First-principles data

DFT (LDA) run on antiparallel bilayer of MoGe2N4 midway between AbBcBbA BaAcAaB and AbBcBbA CbBaBbC stacking, stacking listed bottom to top, anions in uppercase (remark: not checked against measurements) finished: energy relative to AbBcBbA BaAcAaB stacking = 39.00 meV per unit cell, interlayer spacing between the facing atomic planes = 2.973 Å